Task: estimate the r2SCAN ΔSCF on r2SCAN+rVV10 geometries result for a C atom (in C2HF3O2; bonded to 2 O and C, and to Si of the surface) of reacted CF3COOH (inserted into a surface Si-Si bond) on Si(100)-(2×1), with one H on each dimer atom (coverage 0.85 per nm²) (remark: other products may be lower).
Answer: binding energy E$_{b}$ of the carbon 1s level with respect to the vacuum level of the surface without adsorbates (calibrated to one measured line) 292.52 eV

Q: What does ωB97M-V//ωB97X-D3(BJ) give for gaseous HfH⁻ (triplet, anion of: hafnium monohydride) (remark: the singlet is spin-contaminated, so the true gap is probably about twice this)?
A: The singlet–triplet splitting ΔE$_{ST}$ (singlet minus triplet, no ZPE) is 0.21 eV.

Task: estimate the optB86b-vdW result for a parallel bilayer of SnS2 on GaS in AbbA BcA stacking (sites lettered from the bottom, anions in capitals, strained to a common lattice) (remark: not checked against measurements; sensitive to the choice of valence shells).
Answer: perpendicular distance between facing atomic planes of neighbouring layers 3.071 angstrom

Q: What does HSE06 give for the molybdenum interstitial (Mo$_{\mathrm{i}}$) in GeSi$_{3}$ [No. 115] (ordered phase of the alloy)?
A: The d$_{min}$(Mo–Si), q = 0 is 2.43 angstrom.

Task: estimate the RPBE + dilute-defect thermodynamics result for antisite yttrium on the silicon sublattice (Y$_{\mathrm{Si}}$) in YSi [No. 63] (remark: not checked against measurements).
Answer: effective formation energy at 300 °C in the stoichiometric crystal 4.47 eV, effective formation energy at 300 °C with 0.2 at.% excess Si 6.98 eV and effective formation energy at 300 °C with 0.2 at.% excess Y 0.62 eV

Task: estimate the r2SCAN-D4//ωB97X-D3(BJ) result for the polar dissociation C$_{5}$F$_{10}$O + e⁻ → F⁻ + CF$_{3}$C(O)C(CF$_{3}$)$_{2}$⁺ (weakly associated fragments) + e⁻ in the gas phase (parent molecule: perfluoro(3-methyl-2-butanone)) (remark: not checked against measurements).
Answer: 0 K thermochemical limit for the reaction 8.76 eV

Q: What does PBEsol ΔSCF on r2SCAN geometries give for a substitutional germanium impurity at the gallium site (Ge$_{\mathrm{Ga}}$) in monoclinic Ga$_{2}$O$_{3}$ (charge +1, on the Ga site with 4 O at 1.84 to 1.87 Å, atom: O with 1 Ge at 1.78 Å and 3 Ga at 2.06 to 2.18 Å, 1.8 Å from the defect) (remark: such values missed their lab check)?
A: The O 1s BE shift referenced to the same crystallographic site in the pristine host is 0.77 eV and the O 1s core-level binding energy shift relative to the average over O sites in the perfect crystal is 0.88 eV.

Q: What does PBEsol + Landauer transport give for the W-terminated WC-type WC(0001) / fcc Ir(111) junction (from bottom to top, interface supercell of 12:13 surface cells, strain no more than 1.5%, close-packed rows 16° off those of the crystal before) (remark: the same calculation in r2SCAN missed its lab check on sharp joins of pure metals; an idealized interface)?
A: The Sharvin-corrected specific resistance is 4.89 fΩ m², the ⟨R⟩ for electrons incident from the bottom WC is 46.7 %, the R̄ (incident from top Ir) is 92.4 % and the area-normalized Landauer conductance is 0.1420 ×10¹⁵ S/m².